{"formula": "monoclinic zirconia", "case": "Tc substituting for Zr (TcZr), charge 0, spin 3/2, about C1 symmetry, nucleus: Zr with 7 O at 2.06 to 2.29 Å, 3.36 Å from the atom with the most spin", "xc": "HSE06 hybrid DFT", "remark": "hardly checked against measurements for such a metal; the isotropic part is numerically unsure by about 3 MHz; the isotropic part lacks core polarization", "isotropic component of the ⁹¹Zr hyperfine tensor [MHz]": -4.49}